{"compound": "Li2PuCl8", "space_group": "No. 12", "method": "r²SCAN+rVV10", "magnitude of the Pu spin magnetic moment with spin-orbit coupling [μB]": 3.66, "total spin magnetic moment with spin-orbit coupling [μB per formula unit]": 3.84}
{"compound": "CmNi2Pt3", "space_group": "No. 191", "method": "DFT (r2SCAN)", "average Bader volume of Cm [Å³]": 19.1, "mean Bader basin volume V_Bader of Ni [Å³]": 11.4, "mean Bader basin volume V_Bader of Pt [Å³]": 18.8}
{"compound": "Ba3CaSn2O6", "space_group": "P-3m1", "method": "DFT (r2SCAN)", "m_e* [m0]": 0.63}
{"compound": "Sb3O4F", "space_group": "P21/c", "method": "DFT (r2SCAN)", "bulk modulus (K) [GPa]": 22.8}
{"compound": "SrNiCuSi", "space_group": "P-6m2", "method": "DFT (r2SCAN)", "modulus of the copper nuclear quadrupole coupling e²Qq/h [MHz]": 40.8, "frequency of the uppermost Cu NQR line [MHz]": 20.4, "main component V_zz of the EFG tensor at Si [×10²¹ V/m²]": 4.62, "EFG asymmetry (Si)": 0.00}
{"compound": "LaP5O14", "space_group": "No. 14", "method": "DFT (r2SCAN)", "mean Bader basin volume V_Bader of La [Å³]": 18.1, "mean Bader basin volume V_Bader of P [Å³]": 2.9, "mean Bader basin volume V_Bader of O [Å³]": 16.4}
{"compound": "SrYAu2", "space_group": "P4/mmm", "method": "DFT (r2SCAN)", "theoretical fundamental gap including spin–orbit effects [eV]": 0.00}
{"compound": "LaZrCu", "space_group": "No. 63", "method": "DFT (r2SCAN)", "copper 3d occupation number per atom": 9.6, "normalized first moment of the occupied Cu 3d projected density of states about E_F [eV]": -3.35}
{"compound": "Mg4Au5Sn", "space_group": "No. 123", "method": "DFT (r2SCAN)", "stiffness coefficient c11 [GPa]": 105, "stiffness coefficient c12 [GPa]": 82.0, "stiffness coefficient c13 [GPa]": 83.0, "stiffness coefficient c33 [GPa]": 101, "stiffness coefficient c44 [GPa]": 23.0, "stiffness coefficient c66 [GPa]": 42.9}
{"compound": "Tl5NpS4", "space_group": "No. 12", "method": "r²SCAN+rVV10", "sulfur 3p occupation number per atom": 4.6, "normalized first moment of the occupied S 3p projected density of states about E_F [eV]": -3.19}
{"compound": "SrRuO4F", "space_group": "No. 12", "system": "99Ru Mössbauer effect", "method": "DFT (r2SCAN)", "chemical isomer shift of Ru relative to ruthenium metal [mm/s]": 0.73, "Ru quadrupole interaction eQV_zz [mm/s]": 0.89, "main component V_zz of the EFG tensor at Ru [×10²¹ V/m²]": 11.5, "EFG asymmetry (Ru)": 0.21}
{"compound": "Sr2Ag3Au", "space_group": "No. 69", "method": "DFT (r2SCAN)", "mean Bader basin volume V_Bader of Sr [Å³]": 20.1, "mean Bader basin volume V_Bader of Ag [Å³]": 28.3, "mean Bader basin volume V_Bader of Au [Å³]": 32.4}
{"compound": "PbTi2O5", "space_group": "No. 59", "method": "GW (G0W0@r²SCAN)", "theoretical E_g (direct) [eV]": 4.57, "renormalisation factor Z at the valence-band maximum": 0.77, "renormalisation factor Z at the conduction-band minimum": 0.74, "theoretical fundamental gap including spin–orbit effects [eV]": 4.37, "theoretical smallest direct gap including spin–orbit coupling (SOC) [eV]": 4.55}
{"compound": "RbTl3Ce2S6", "space_group": "No. 12", "method": "r²SCAN+rVV10", "splitting of the top two valence bands [eV]": 0.59}
{"compound": "WFeIr2", "space_group": "I4/mmm", "method": "DFT (r2SCAN)", "d ln M/d ln V": 1.06, "bulk modulus (K) [GPa]": 307}
{"compound": "Ca2MnPd3Sb4", "space_group": "No. 115", "method": "DFT (r2SCAN)", "mean Bader basin volume V_Bader of Ca [Å³]": 15.2, "mean Bader basin volume V_Bader of Mn [Å³]": 15.2, "mean Bader basin volume V_Bader of Pd [Å³]": 23.4, "mean Bader basin volume V_Bader of Sb [Å³]": 27.9}